Simulation summary

PdSi on amorphous HfO2
functional: DFT-r2SCAN
remark: a learned potential made the glass
work function of the metal surface exposed by separating the interface: 4.816 eV
work per unit area to separate the interface without relaxation: 1.445 J/m²

SbI3/GeBi2Te4 vdW heterojunction
functional: r2SCAN+rVV10 with HSE06 band edges
remark: this method failed a lab check: barrier for holes
valence band offset E_v(GeBi2Te4) − E_v(SbI3): 1.085 eV